Computed values

DFT (r2SCAN) predicts that β-cristobalite SiO2 (space group I-42d) (+2.4% biaxial strain in the (100) plane) has an electron effective mass m* of 0.57 m0. When SiO2 (amorphous) is measured, the electron mass is 0.5 m_e (film, tunnelling effective mass, thermally grown thin oxide, Fowler-Nordheim tunnelling).
r²SCAN+D3(BJ) gives orthorhombic InAlS₂Se (space group #36) ((010) biaxial strain, ε = +3%) an electron effective mass m* of 0.26 m0.
TASK gives tetragonal InAl₄AsSb₄ (space group #82) (P = 1 GPa) an electron effective mass m* of 0.30 m0.
DFT (LDA) gives LiBi4Nb3O14 (space group C2/c) (+1.5% shear strain between [001] and [010]) an electron effective mass m* of 1.13 m0.
AK13 predicts that hexagonal SnZnSeTe (space group #186) (remark: doubtful) has an electron effective mass m* of 0.45 m0.
hybrid DFT (HSE06) gives rhombohedral Mg₂HfGeO₆ (space group #146) (uniaxial strain ∥ [0001]: +1.2%) an electron effective mass m* of 0.46 m0.
DFT-PBEsol gives orthorhombic TlVF₈ (space group #38) (uniaxial strain ∥ [001]: +1%) an electron effective mass m* of 0.50 m0.
DFT-PBEsol predicts that Li2MgSiS4 (space group I-4) (-1% biaxial strain in the (001) plane) has an electron effective mass m* of 0.50 m0.
DFT-PBEsol predicts that Al4ZrGeO10 (space group Amm2) has an electron effective mass m* of 0.54 m0.
r²SCAN+rVV10 gives triclinic C₂₆H₈Br₂F₁₄N₂O₄ (space group #2) (remark: doubtful) an electron effective mass m* of 2.18 m0.
DFT (LDA) gives Ruddlesden–Popper Sr3Ti2O7 (space group I4/mmm) an electron effective mass m* of 0.56 m0.
hybrid DFT (HSE06) predicts that triclinic magnesium pyrovanadate (space group #2) (uniaxial strain ∥ [010]: -1%) (remark: doubtful) has an electron effective mass m* of 4.48 m0.
DFT-PBEsol predicts that triclinic Mg₃ZnSn₂Si₂O₁₂ (space group #1) has an electron effective mass m* of 0.36 m0.
DFT (r2SCAN) gives Ti3WN6 (space group Cmc21) (on the lattice of Zr3WN6) an electron effective mass m* of 1.44 m0.
DFT (LDA) gives triclinic C₆H₅IN₂ (space group #2) (remark: doubtful) an electron effective mass m* of 4.04 m0.
vdW-DF-cx gives triclinic MgPb₃TeS₂Se (space group #1) (P = 0.5 GPa) an electron effective mass m* of 0.27 m0.
GLLB-SC predicts that cubic NaAg₂AlF₆ (space group #225) has an electron effective mass m* of 0.56 m0.
PBEsol+D3(BJ) predicts that hexagonal CsZnP (space group #187) (uniaxial strain ∥ [11̄00]: -1.6%) has an electron effective mass m* of 0.34 m0.
DFT (r2SCAN) predicts that BiSbOS2 (space group Cmc21) has an electron effective mass m* of 0.38 m0.
DFT (r2SCAN) gives monoclinic K₂Ga₂As₃ (space group #14) (uniaxial strain ∥ [100]: +2.25%, transverse dimensions constant) an electron effective mass m* of 0.19 m0.
hybrid DFT (HSE06) predicts that cubic CsPCl₆ (space group #216) has an electron effective mass m* of 0.90 m0.
DFT (r2SCAN) gives orthorhombic MgPbS₂ (space group #26) an electron effective mass m* of 0.64 m0.
DFT (r2SCAN) predicts that triclinic Zn₃P₂O₈ (space group #2) (uniaxial strain ∥ [010]: -2.25%) has an electron effective mass m* of 0.43 m0.
DFT-PBEsol gives CsBiSSe (space group R3m) (-1.6% biaxial strain in the (0001) plane) an electron effective mass m* of 0.19 m0.
rVV10 gives monoclinic C₅H₅FIN (space group #11) an electron effective mass m* of 2.02 m0.
DFT (r2SCAN) gives BaSb3 (space group P21/c) an electron effective mass m* of 0.39 m0.
DFT-PBEsol gives rhombohedral Lu₈O₈H₇F (space group #160) (P = 15 GPa) an electron effective mass m* of 0.82 m0.
LAK predicts that tetragonal YInOS₂ (space group #129) has an electron effective mass m* of 0.92 m0.
DFT-PBEsol predicts that trigonal Cd₇BeS₆Se₂ (space group #156) ((112̄0) biaxial strain, ε = -2%) has an electron effective mass m* of 0.13 m0.
DFT (r2SCAN) gives rhombohedral zinc monoselenide (space group #160) an electron effective mass m* of 0.13 m0. Experiment gives ZnSe (F-43m) an electron mass of 0.14 m_e (298 K).
rev-vdW-DF2 gives tetragonal MgSn₅O₆ (space group #99) ((001) biaxial strain, ε = -2%) an electron effective mass m* of 0.40 m0.
revTPSS gives rhombohedral ZnPbSn₂O₆ (space group #146) an electron effective mass m* of 0.44 m0.